{"formula": "orthorhombic IrLaO3", "sg": "#62", "xc": "r2SCAN", "enthalpy of formation [eV/atom]": -2.23}
{"formula": "hexagonal CrK6SbTe3", "sg": "#186", "xc": "r2SCANh", "enthalpy of formation [eV/atom]": -0.93}
{"formula": "cubic AgRhCa2", "sg": "#225", "xc": "r2SCAN", "net spin moment [μ_B/atom]": 0.00}
{"formula": "cubic GaPt2Zr3", "sg": "#227", "xc": "r2SCAN", "enthalpy of formation [eV/atom]": -0.88}